DFT results

According to r2SCAN+rVV10, P-4m2 AlInP2(112) [zincblende (110)] on I-42d CuInS2(110), fit 2 has an ideal work of separation of 1.66 J/m2, a minimum interfacial distance of 2.24 Å and a dipole potential step across the interface of -0.0979 eV.
At the r2SCAN+rVV10 level, B1 KF (100)/trigonal Si<sub>3</sub>N<sub>4</sub> (10-10) shows an ideal work of separation of 1.42 J/m2, a minimum interfacial distance of 1.63 Å and a dipole potential step across the interface of -1.90 eV.
According to r2SCAN+rVV10, orthorhombic RuSb<sub>2</sub> (110)/monoclinic ZrSe<sub>3</sub> (001) has an ideal work of separation of 0.506 J/m2, a minimum interfacial distance of 2.77 Å and a dipole potential step across the interface of -0.811 eV.
According to r2SCAN+rVV10, MAX-phase V<sub>2</sub>GaC (0001)/fcc Cu (111) has an ideal work of separation of 4.21 J/m2, a minimum interfacial distance of 2.44 Å and a contact potential difference Φ(V<sub>2</sub>GaC) − Φ(Cu) of -0.0568 eV.
According to r2SCAN+rVV10, Fm-3m Pt(111) on Im-3m Ta(111), fit 3 has an ideal work of separation of 6.01 J/m2, a minimum interfacial distance of 2.54 Å and a contact potential difference Φ(Pt) − Φ(Ta) of 1.83 eV.
According to r2SCAN+rVV10, monoclinic Nb<sub>2</sub>O<sub>5</sub> (100)/cubic NaCl (110) has an ideal work of separation of 0.586 J/m2, a minimum interfacial distance of 2.29 Å and a dipole potential step across the interface of 0.445 eV.
At the r2SCAN+rVV10 level, face-centered cubic Au (100)/tetragonal Ba<sub>2</sub>ZnN<sub>2</sub> (001) (remark: this method failed a lab check: work of separation) shows an ideal work of separation of 1.21 J/m2.
According to r2SCAN+rVV10, cubic LaAlO<sub>3</sub> (110)/orthorhombic YBO<sub>3</sub> (100) has an ideal work of separation of 1.65 J/m2, a minimum interfacial distance of 2.14 Å and a dipole potential step across the interface of 1.22 eV.
According to r2SCAN+rVV10, orthorhombic Ca<sub>2</sub>Si (001)/NaCl-type TbN (100) has an ideal work of separation of 0.989 J/m2, a minimum interfacial distance of 1.86 Å and a dipole potential step across the interface of -0.352 eV.
According to r2SCAN+rVV10, Pnma MoO3(100) on Cmce BaB2Se6(001) has an ideal work of separation of 0.185 J/m2, a minimum interfacial distance of 2.85 Å and a dipole potential step across the interface of 0.847 eV.
According to r2SCAN+rVV10, pyrochlore-type La<sub>2</sub>Zr<sub>2</sub>O<sub>7</sub> (110)/cubic ScNiSb (110) has an ideal work of separation of 0.940 J/m2, a minimum interfacial distance of 2.00 Å and a dipole potential step across the interface of -1.29 eV.
At the r2SCAN+rVV10 level, face-centered cubic Pt (100)/PbFCl-type LaSF (001) (remark: this method failed a lab check: work of separation) shows an ideal work of separation of 2.31 J/m2.
According to r2SCAN+rVV10, tetragonal Ni<sub>3</sub>P (110)/monoclinic AlNbO<sub>4</sub> (110) (remark: this method failed a lab check: work of separation) has an ideal work of separation of 0.983 J/m2.
At the r2SCAN+rVV10 level, orthorhombic Ca<sub>2</sub>SnO<sub>4</sub> (010)/hexagonal WSe<sub>2</sub> (0001) shows an ideal work of separation of 0.492 J/m2, a minimum interfacial distance of 3.07 Å and a dipole potential step across the interface of -0.423 eV.
According to r2SCAN+rVV10, P63/mmc Ti3SiC2(0001) on Im-3m Li(110) has an ideal work of separation of 2.49 J/m2, a minimum interfacial distance of 2.54 Å and a contact potential difference Φ(Ti<sub>3</sub>SiC<sub>2</sub>) − Φ(Li) of 1.65 eV.
At the r2SCAN+rVV10 level, Cmcm Hf3AlN(001) on P21/m Ir4Si5(100) shows an ideal work of separation of 3.49 J/m2, a minimum interfacial distance of 2.33 Å and a contact potential difference Φ(Hf<sub>3</sub>AlN) − Φ(Ir<sub>4</sub>Si<sub>5</sub>) of -0.603 eV.